Computed values

DFT-r2SCAN predicts that CuInGa5 (space group P4/mmm) has an ε1 at 633 nm of -43 and an imaginary dielectric function ε2(633 nm) of 28.
r2SCAN+rVV10 gives C14H24Cl2N4O10 (space group P-1) a distance to the convex hull of 491 meV atom⁻¹, a cohesive energy of 4.21 eV atom⁻¹ and a calculated density of 1.63 g/cc.
DFT-HSE06 gives MnTeO4 (space group P21/c) a theoretical minimum direct band gap of 1.51 eV and a theoretical electronic band gap Eg with SOC included of 1.52 eV.
DFT-r2SCAN predicts that La6ScZn2 (space group C2/m) has an elastic constant C44 of 16.4 GPa, an elastic constant C55 of 10.6 GPa, an elastic constant C66 of 23.1 GPa, an elastic constant C15 of -3.9 GPa, an elastic constant C25 of 2.5 GPa and an elastic constant C35 of 0.7 GPa.
r2SCAN+rVV10 predicts that LaAs2 (space group Cmce) has a mean La Bader volume of 21.6 Å³ and a mean As Bader volume of 26.5 Å³.
r2SCAN+rVV10 gives C28H22N4O2 (space group P-1) an elastic constant C24 of 0.7 GPa, an elastic constant C25 of 0.0 GPa, an elastic constant C26 of 7.3 GPa, an elastic constant C34 of -6.9 GPa, an elastic constant C35 of 1.2 GPa and an elastic constant C36 of -0.1 GPa.
r2SCAN+rVV10 gives ZrSnF6 (space group Cmme) a ΔEf of -3.47 eV atom⁻¹.
DFT-r2SCAN gives BaMgRhIn2 (space group P4/mmm) a plasma frequency of 2.73 eV, a root-mean-square Fermi velocity of 3.96 ×10⁵ m/s, a product of resistivity and mean free path of 29.7 ×10⁻¹⁶ Ω m², an ωp,min of 2.73 eV, a maximum Drude plasma frequency of 2.74 eV and a resistivity × MFP along the best axis of 29.7 ×10⁻¹⁶ Ω m².